HSE run on orthorhombic AsNO [I2₁2₁2₁], constrained to the PNO lattice finished: calculated E_gap = 4.26 eV
LDA (VWN) run on orthorhombic BeHgS₂ [Pmc2₁] finished: calculated E_gap = 0.98 eV